[r2SCAN on HSE06 geometries] boron nitride (BN) (space group F-43m, no. 216), Mg dopant on a B site (Mg(B)), charge 0, spin 1/2, about C3v symmetry, nucleus: B with 4 N at 1.55 to 1.57 Å, 2.74 Å from the atom with the most spin, mean of 3 alike: nuclear quadrupole coupling constant of ¹¹B = -0.11 MHz, N↑ − N↓ in the atom's Voronoi cell = -0.003 electrons
[HSE06] B1 magnesium oxide, pair made of a B dopant on a Mg site and a B dopant on a Mg site (B(Mg)–B(Mg)), charge -1, spin 1/2, about C2v symmetry, nucleus: B with 2 O at 1.44 to 1.50 Å, 1 B at 1.55 Å and 1 Mg at 2.39 Å, part of the defect and with the most spin, mean of 2 alike: nuclear quadrupole coupling constant of ¹¹B = -2.55 MHz, electric field gradient asymmetry parameter = 0.12, N↑ − N↓ in the atom's Voronoi cell = 0.319 electrons, net s-electron spin within the atom's projector augmented-wave sphere = 0.009 electrons, l = 1 component of the spin population in the atom's PAW sphere = 0.192 electrons
[HSE06] 4H-silicon carbide, pair made of an interstitial F atom and a B dopant on a C site (F(i)–B(C)), 4H polytype, charge -1, spin 1/2, on the quasi-cubic site of C, about Cs symmetry, nucleus: B with 4 Si at 1.91 to 2.03 Å and 1 F at 2.14 Å, part of the defect and with the most spin (remark: this charge is never the stable one): nuclear quadrupole coupling constant of ¹¹B = 2.09 MHz, electric field gradient asymmetry parameter = 0.31, N↑ − N↓ in the atom's Voronoi cell = 0.413 electrons, net s-electron spin within the atom's projector augmented-wave sphere = 0.016 electrons, l = 1 component of the spin population in the atom's PAW sphere = 0.245 electrons